MoReSn2S8 (P-6m2) by r2SCAN+rVV10 => density of states within about 0.4 eV of the Fermi level 0.221 states/eV per atom
orthorhombic lanthanum titanium trioxide (No. 62) by r2SCAN+D3(BJ) (remark: doubtful: the cells may be in different spin or electronic states, so their differences needn't come from the stated change) => density of states within about 0.4 eV of the Fermi level 0.468 states/eV per atom
AuAgSb (No. 216) by mBEEF => density of states within about 0.4 eV of the Fermi level 0.326 states/eV per atom
SrRu$_2$GeP (No. 107), strontium-site calcium (Ca$_\text{Sr}$), x_Ca = 11.1% by HSE06 => density of states within about 0.4 eV of the Fermi level 0.322 states/eV per atom
Zr$_3$Nb$_2$MoN$_6$ (No. 187) by r2SCAN => density of states within about 0.4 eV of the Fermi level 0.432 states/eV per atom
PdAl$_3$ (No. 62), aluminum-site gallium (Ga$_\text{Al}$) (9-fold site), 1/24 substitution by WC => density of states within about 0.4 eV of the Fermi level 0.265 states/eV per atom
Mn$_5$CoNi$_4$ (No. 83) by r2SCAN => density of states within about 0.4 eV of the Fermi level 0.295 states/eV per atom, spin polarisation near the Fermi level 3.74 %, largest spin moment on one atom 3.788 μB
Ca$_3$Pd$_4$Bi$_2$ (No. 12), neutral palladium-site vacancy (V$_\text{Pd}$) (9-fold site), 36-atom simulation cell by vdW-DF-cx => density of states within about 0.4 eV of the Fermi level 0.341 states/eV per atom
V5W2Cr (I4/mmm), Mo substituting for Cr, 1 in 4 by HSE06 => density of states within about 0.4 eV of the Fermi level 0.879 states/eV per atom
ScHfZr$_6$ (No. 187), neutral interstitial zirconium (Zr$_\text{i}$), 24-atom simulation cell by PBEsol => density of states within about 0.4 eV of the Fermi level 1.097 states/eV per atom
AuCu$_5$Sn$_4$ (No. 1) by optPBE-vdW => density of states within about 0.4 eV of the Fermi level 0.316 states/eV per atom
MgCu$_2$O$_4$ (No. 74), neutral magnesium-site vacancy (V$_\text{Mg}$), 28-atom simulation cell by HSE06 => density of states within about 0.4 eV of the Fermi level 0.087 states/eV per atom, spin polarisation near the Fermi level -99.95 %, net spin moment of the cell 10 μB, largest spin moment on one atom 0.905 μB
Zr2NbRh (P4/mmm), Pd substituting for Rh, 1 in 8 by r2SCAN+rVV10 => density of states within about 0.4 eV of the Fermi level 0.923 states/eV per atom
Y10In3Sn3 (P-62m), neutral In vacancy, 32-atom cell by HSE06 => density of states within about 0.4 eV of the Fermi level 0.521 states/eV per atom
TiNb$_6$Ga (No. 38), titanium-site zirconium (Zr$_\text{Ti}$), 1/4 substitution by r2SCAN+SOC => density of states within about 0.4 eV of the Fermi level 0.993 states/eV per atom
KNa2CrO4 (I-42m), Rb substituting for K, 1 in 4 by PBEsol => density of states within about 0.4 eV of the Fermi level 0.334 states/eV per atom, spin polarisation near the Fermi level 98.53 %, net spin moment of the cell 4 μB, largest spin moment on one atom 0.784 μB
TiNbCo4 (C2/m) by PBEsol => density of states within about 0.4 eV of the Fermi level 1.420 states/eV per atom
IrAl$_{3}$ (P6$_{3}$/mmc), Bi dopant on an Ir site, 5.56% Bi doping by rev-vdW-DF2 => density of states within about 0.4 eV of the Fermi level 0.245 states/eV per atom
La$_2$Ni$_2$GeSi (No. 99), neutral antisite nickel on the germanium sublattice (Ni$_\text{Ge}$), 24-atom simulation cell by PBEsol => density of states within about 0.4 eV of the Fermi level 0.837 states/eV per atom
ScFeSi (No. 129), iron-site copper (Cu$_\text{Fe}$), 1/8 substitution by r2SCAN => density of states within about 0.4 eV of the Fermi level 0.681 states/eV per atom
AgTeF$_6$ (No. 163) by PBEsol => density of states within about 0.4 eV of the Fermi level 0.193 states/eV per atom
MgLaPtGe$_2$ (No. 119) by vdW-DF3-opt2 => density of states within about 0.4 eV of the Fermi level 0.267 states/eV per atom
Cu$_2$HgGeSe$_3$Te (No. 8) by HSE06 => density of states within about 0.4 eV of the Fermi level 0.027 states/eV per atom
HfZr3NbN5 (I4mm), F substituting for N (next to 4 Hf, 1 Nb and 1 Zr), 1 in 25 by HSE06 => density of states within about 0.4 eV of the Fermi level 0.245 states/eV per atom
La$_2$Au$_3$AgSi$_4$ (No. 115), gold-site indium (In$_\text{Au}$) (5-fold site), 1/12 substitution by SG4 => density of states within about 0.4 eV of the Fermi level 0.313 states/eV per atom
Ba$_3$MgLa$_3$Se$_8$ (No. 166), neutral lanthanum-site vacancy (V$_\text{La}$), 30-atom simulation cell by r2SCAN => density of states within about 0.4 eV of the Fermi level 0.105 states/eV per atom
In$_7$AsSb$_6$ (No. 8), indium-site tin (Sn$_\text{In}$) (site 7 of 7), 1/21 substitution by HSE06 => density of states within about 0.4 eV of the Fermi level 0.099 states/eV per atom
Ru$_8$BeSn$_{15}$ (No. 44) by PBEsol => density of states within about 0.4 eV of the Fermi level 0.657 states/eV per atom
Ba2Ag4SbAs3 (P-4m2) by r2SCAN => density of states within about 0.4 eV of the Fermi level 0.299 states/eV per atom
BaAu$_2$AgGa (No. 119) by HISS => density of states within about 0.4 eV of the Fermi level 0.353 states/eV per atom
2H-NbS2 (P63/mmc) by LDA => density of states within about 0.4 eV of the Fermi level 0.732 states/eV per atom
Zr$_4$MnRh$_3$ (No. 123) by PBEsol => density of states within about 0.4 eV of the Fermi level 0.776 states/eV per atom